First-principles data

We ran LAK on r²SCAN geometries on an O atom (bonded to 2 In and 1 Ga; to 2 In and 2 Ga without the defect; 2.48 Å from the defect) at an O vacancy (charge +2; the missing O was bonded to 2 In and 1 Zn; nearest metals In at 2.2 Å, In at 2.4 Å, Zn at 2.6 Å, Zn at 3.7 Å and Zn at 3.7 Å) in amorphous InGaZnO4 of low density (5.53 g/cm³) (remark: such values missed their lab check; a learned potential made the glass) and found that its NQCC C_Q for ¹⁷O is -4.64 MHz.